Computed values

Calculations on an ordered monolayer of the phosphonic acid C11H25O3P (R-PO(OH)2 → RPO3H* + ½ H2, R = undecyl) on (111) face of bare iridium (5.24 × 10¹⁴ molecules/cm², 1 per cell) with r2SCAN+rVV10 on rev-vdW-DF2 geometries (remark: this kind of calculation missed its lab check; such changes were mostly too negative) yield a change in work function on coating of -2.62 eV. Calculations on an O atom (neighbours Zn at 1.92 Å (which has 4 O), Ga at 1.95 Å (4 O), In at 2.19 Å (5 O), In at 2.46 Å (6 O); 2.85 Å from the defect) at an O vacancy (charge 0; the missing O was bonded to 1 In and 2 Ga; nearest metals Ga at 1.6 Å, In at 1.7 Å, Ga at 2.2 Å, Zn at 2.9 Å and In at 3.1 Å) in amorphous In-Ga-Zn-O (In:Ga:Zn = 2:3:1) (broadening = 1 eV, energy calibrated to expt. ZnO peak) with LAK with a full core hole on r2SCAN geometries (remark: not checked against measurements; a learned potential made the glass) yield a peak cross-section of the O K-edge absorption (1st of 3 peaks) of 1.23 Mb, a peak cross-section of the O K-edge absorption (2nd of 3 peaks) of 0.85 Mb and a peak cross-section of the O K-edge absorption (3rd of 3 peaks) of 0.55 Mb. Calculations on atomic Na on a single PtS2 sheet (1T polytype, isolated adatom) with rev-vdW-DF2 (remark: the same calculation in r2SCAN+rVV10 missed its lab check on barriers) yield a hopping diffusion barrier in the easiest direction of 0.080 eV. With PBEsol on r2SCAN geometries, we obtain for dissolved Pd in Ru2Al3 (space group I4/mmm) (rich limits set by the pure elements or spontaneous vacancies, ignoring other compounds) (remark: the same calculation in r2SCAN missed its lab check; this route is in doubt) an equilibrium activation energy of diffusion by Ru vacancies, from its most stable site (Ru-rich) of 5.57 eV, an equilibrium activation energy of diffusion by Al vacancies, from its most stable site (Ru-rich) of 3.73 eV, an equilibrium activation energy of diffusion by Ru vacancies, from its most stable site (Al-rich) of 3.89 eV and an equilibrium activation energy of diffusion by Al vacancies, from its most stable site (Al-rich) of 7.65 eV. Calculations on In2Se2Te quintuple layer of α-In2Se3 type (Te-In-Se-In-Se from the top) (polarization-flipped form with the fourfold metal on top, at the lattice of the polar form with the fourfold metal at the bottom) with HSE06 on r2SCAN+rVV10 geometries (remark: not checked against measurements) yield an energy relative to the polar form of 1.10 meV per 5-atom cell and an electrostatic potential step (vacuum above minus below) of 1.544 V. Calculations on a short-circuited Ir(001)/PbTiO3(001)/Ir(001) capacitor with a tetragonal P4mm film (film of 16 cation layers, bottom termination TiO2, top termination PbO, face-centred cubic Ir electrodes matched to the film lattice, ideal abrupt interfaces, single-domain, P directed away from the bottom interface) with RPBE on r2SCAN+rVV10 geometries (remark: not checked against measurements) yield an out-of-plane electric field in the film (negative if it opposes the polarization) of 0.8 MV/cm. With PBE0-D3(BJ)//ωB97X-D3(BJ), we obtain for the gas-phase dissociative ionization e⁻ + Cu(acac)(py) → Cu(acac) + pyridine⁺ + 2 e⁻ (acac: acetylacetonato, py: pyridine) (remark: not checked against measurements) a thermochemical threshold energy at 0 K of 10.31 eV. Calculations on HBr on the α-cristobalite SiO2(101) facet with 4.9 OCH3 moieties per nm² (adsorbed without dissociation, 0.61/nm²) with HSE06-D3//r2SCAN+rVV10 (remark: not checked against measurements; distant slab atoms move, so it may depend on the cell's size; at best metastable, as a reacted form is lower in r2SCAN+rVV10) yield an adsorption energy (negative if bound) of -0.36 eV. With DFT (r2SCAN), we obtain for Sb on Nb's site in amorphous NbN (mean over sites) (remark: not checked against measurements; a learned potential made the glass) a substitution energy (against bulk Sb and bulk Nb) of 4.21 eV. Calculations on a parallel bilayer of WSi2N4 with its upper layer shifted 1/6 of the cell's long diagonal from AbBcBbA AbBcBbA stacking (at +4% biaxial strain, sites lettered from the bottom, anions in capitals, AbBcBbA BcCaCcB is at 1/3) with r2SCAN+rVV10 (remark: not checked against measurements) yield an energy relative to AbBcBbA BcCaCcB stacking of 50.21 meV per unit cell, an interlayer spacing between the facing atomic planes of 3.294 Å and an electrostatic potential step (vacuum above minus below) of 36.9 mV. Calculations on Sr on Hf's site next to interstitial Cu in monoclinic HfO2 (space group P21/c) (in its lowest form at each charge) with DFT (r2SCAN) (remark: not checked against measurements) yield a transition level above valence band (0/-1) of 2.14 eV, a pressure coefficient of the transition level's height above the valence band (0/-1) of -25 meV/GPa and a pressure coefficient of the transition level's depth below the conduction band (0/-1) of 30 meV/GPa. With HSE06 on r2SCAN geometries, we obtain for an O atom (bonded to 1 In and 3 Ga; 2.91 Å from the defect) at an O vacancy holding one H (charge -1; as H on metal; the missing O was bonded to 2 In and 2 Ga; nearest metals Ga at 2.3 Å, In at 2.3 Å, Ga at 2.5 Å, In at 2.7 Å and Ga at 2.8 Å) in a-InGaO (In:Ga = 1:1) (remark: such values missed their lab check; a learned potential made the glass; it may ionize in a larger cell; metals trap two of the electrons, and in HSE06 such forms are almost never as stable as charge +1) a quadrupole coupling C_Q of ¹⁷O of 2.23 MHz.